DFT results

## Ag2 Ca5 Zn1 (No. 140)
DFT-r2SCAN results
real part ε1 of the complex permittivity for 633 nm light: -12
ε″(633 nm): 7.6